First-principles data

crystal	symmetry	method	result
hexagonal Y3Pt2Zn3	P-62m	r²SCAN	CIELAB lightness L* 80; redness (a*) 0.00; yellowness (b*) 6; C*ab 6
cubic Rb3SeF	Pm-3m	r2SCAN+rVV10	minimum rubidium–fluorine bond distance d_min 2.66 Å; minimum rubidium–selenium bond distance d_min 3.77 Å
LaHfSn	P4/nmm	r²SCAN	atomic volume 28.8 Å³/atom
Zr2NbAl	Cmcm	r²SCAN	Zr 4d PDOS at EF (states/eV/Zr atom) 0.69; Nb 4d PDOS at EF (states/eV/Nb atom) 1.00; Al 3p PDOS at EF (states/eV/Al atom) 0.38
monoclinic RaSn2O2(OH)2	P2_1/m	r2SCAN+rVV10	theoretical band gap 2.28 eV
tetragonal WNi12Al3	P4/mmm	r²SCAN	total spin magnetic moment with spin-orbit coupling 1.11 μB per formula unit
monoclinic Mn2Pd2Au3	C2/m	r²SCAN	bulk modulus 145 GPa
CsTb(CO3)2	C2/c	r²SCAN	atomic volume 14.3 Å³/atom